Computed values

Al₄CdMgO₈ (space group F4̄3m), neutral Mg_Al, 28-atom cell, μ_i = μ_i(pure element)
functional: DFT-PBEsol
E_form: 3.18 eV

Mg3ZnO4 (space group Pm-3m), neutral O vacancy (next to 6 Mg), 32-atom cell, from the pure elements
functional: SevenNet-l3i5+D3(BJ) (machine-learned potential)
E_form: 7.57 eV

B2 IrAl (space group Pm-3m), neutral Ir vacancy, 32-atom cell, Al-rich
functional: DFT-PBEsol
E_form: -0.58 eV

Mo₂WTaSi₈ (space group Pmmm), neutral Ta_Si (next to 4 Mo, 5 Si and 1 Ta), 24-atom cell, μ_i = μ_i(pure element)
functional: AM05
remark: doubtful: it includes the strain energy of another functional's geometry
E_form: 2.54 eV